1. orthorhombic ordered Mg0.2Cd0.4Hg0.4Te [Imm2, #44]: GW (G0W0@r2SCAN) calculated smallest direct gap 1.055 eV
2. CoRu2Sb [Fm-3m], +3% biaxial strain in the (111) plane: HSE density of states within about 0.2 eV of the Fermi level 0.291 states/eV per atom, spin polarisation near the Fermi level 46.24 %, largest spin moment on one atom 2.262 μB
3. C18H22P2O4 [P-1]: SevenNet-0+D3(BJ) (machine-learned potential) volume 10 Å³ per atom
4. tetragonal MgScBi [P4/nmm, #129]: SCAN (remark: doubtful: it includes the strain energy of another functional's geometry) formation energy -0.5 eV per atom
5. trigonal KNaPH [P3m1, #156], -1.5% uniaxial strain along [11-20]: HSEsol calculated band gap 1.7 eV
6. tetragonal WFeNi6 [P4/mmm, #123], at 7.5 GPa: GGA-PBEsol volume 11 Å³ per atom
7. monoclinic PtCu [C2/m, #12]: RPA@r2SCAN energy relative to the Pmmn structure -20.38 meV/atom
8. cubic PdCu4Ga [F-43m, #216]: GGA-PBEsol volume 13 Å³ per atom
9. TiAlV2Pd12 [I4/mmm]: PBEsol+SOC density of states within about 0.4 eV of the Fermi level 0.700 states/eV per atom, largest spin moment on one atom 0.911 μB, largest orbital moment on one atom, in size 0.013 μB
10. monoclinic Cd4Mg2SeTe5 [Cm, #8]: PET-OMAD-S (machine-learned potential) shear modulus (Hill average) 12.69 GPa, Young's modulus (Hill average) 34.34 GPa, Poisson's ratio (Hill average) 0.353, longitudinal speed of sound in a polycrystal 3.302 km/s, transverse speed of sound in a polycrystal 1.572 km/s, elastic Debye temperature 164.5 K
11. wurtzite CdO, started as wurtzite: r²SCAN calculated smallest direct gap 0.161 eV [experiment: CdO (cubic, Fm-3m): smallest direct gap = 2.27 eV]
12. monoclinic FePtSb6 [C2/m, #12]: PET-OMat-S (machine-learned potential) shear modulus (Hill average) 51.58 GPa, Young's modulus (Hill average) 128.7 GPa, Poisson's ratio (Hill average) 0.248, longitudinal speed of sound in a polycrystal 4.361 km/s, transverse speed of sound in a polycrystal 2.525 km/s, elastic Debye temperature 284.7 K
13. tetragonal Au5AgSb [P4/mmm, #123], -4.5% biaxial strain in the (100) plane: vdW-DF density of states within about 0.2 eV of the Fermi level 0.358 states/eV per atom, energy relative to the unstrained cell 20.45 meV/atom, mean in-plane stress, positive in tension -4.020 GPa
14. L12 PtNi3 [Pm-3m, #221], +3% uniaxial strain along [110]: optB86b-vdW net magnetic moment 0.6 μB per atom [experiment: unstrained PtNi3 (Cu3Au type, Pm-3m): saturation moment per atom = 0.415 μB (0 K, ordered state)]
15. trigonal Zr2TiWS8 [P-3m1, #164]: rev-vdW-DF2 formation energy -1.3 eV per atom
16. orthorhombic HgZn2Te3 [Imm2, #44]: r²SCAN mean electron effective mass 0.07 electron masses
17. trigonal Ba2SrS3 [P-3m1, #164]: PBEsol+D3(BJ) bulk modulus 55 GPa
18. CsCdInP2 [C2/m]: WC calculated band gap 0.6 eV
19. hexagonal Mn [P63/mmc, #194]: rev-vdW-DF2+SOC density of states within about 0.2 eV of the Fermi level 1.228 states/eV per atom
20. tetragonal Ti5Pd [P4/mmm, #123]: WC density of states within about 0.2 eV of the Fermi level 1.296 states/eV per atom
21. rhombohedral BeCd3TeSe3 [R3m, #160]: LDA formation energy -0.5 eV per atom
22. tetragonal Mn5Tl2Al [I4/mmm, #139]: vdW-DF-cx (remark: not the ground state) density of states within about 0.2 eV of the Fermi level 0.857 states/eV per atom, spin polarisation near the Fermi level 3.89 %, largest spin moment on one atom 2.347 μB
23. Ga4Al3P6As [R3m]: r²SCAN formation energy -0.6 eV per atom
24. MoMnCl5 [C2/c]: HSE calculated band gap 2.6 eV
25. tetragonal BaMgCu [P4/nmm, #129], -1% biaxial strain in the (001) plane: GGA-PBEsol volume 28 Å³ per atom
26. tetragonal Cs2GeCl5Br [I4mm, #107], -1.5% uniaxial strain along [001]: HSE lattice constant a 7.555 Å, lattice constant c 10.32 Å, density 3.358 g/cm³, mean distance to the nearest neighbour 2.640 Å, shortest distance from Cl to its first shell of neighbours 2.291 Å, longest distance from Cl to its first shell of neighbours 2.309 Å
27. orthorhombic Mg2CuGaSe4 [Aem2, #39]: LAK (remark: doubtful: it includes the strain energy of another functional's geometry) energy relative to the I-42m order 12.38 meV/atom
28. orthorhombic MgTa2S4 [Imm2, #44], at 4 GPa: r²SCAN calculated band gap 0.3 eV
29. trigonal NiTi [P31m, #157], +2% uniaxial strain along [0001], other dimensions held: EAM (force field) (remark: doubtful) energy relative to the unstrained cell 4.192 meV/atom, uniaxial stress, positive in tension 4.595 GPa
30. tetragonal CsBe4As3 [P4/mmm, #123], +3% uniaxial strain along [001]: HSE volume 19 Å³ per atom
31. orthorhombic ordered CuIn0.5Ga0.5Te2 [Pmm2, #25]: GGA-PBEsol volume 28 Å³ per atom
32. monoclinic ordered MoS0.5Te0.75Se0.75 [Pm, #6]: r2SCAN-L calculated smallest direct gap 1.109 eV